- Ga4TeSe3 in R3m: HSE06+D3 calculated electronic band gap 1.66 eV
- Fe3Co3Cu4 in P3m1: HSE12s calculated electronic band gap 0.00 eV
- TiAl3Cu12 in Fmm2, -0.5% [100] uniaxial strain: r²SCAN calculated electronic band gap 0.00 eV
- Zr2TiS6 in P-31m: HSEsol calculated electronic band gap 1.25 eV
- In2Al2NP3 in P3m1, fixed Ga2Al2NP3 cell: HSE12s calculated electronic band gap 0.23 eV
- SrPbV2O8 in P-3: HSE06 calculated electronic band gap 3.87 eV
- Cu4ScInAl2S4Se4 in C2, ε_biax = -2% in the (100) plane: HSE06 calculated electronic band gap 2.03 eV
- FeGaO3 in P6_3/mmc, moments alternating up-down-up-down: LDA+U calculated electronic band gap 1.67 eV [experiment: FeGaO3 (Pna21): band gap = 2.7 eV (approximate value, photocatalyst powder)]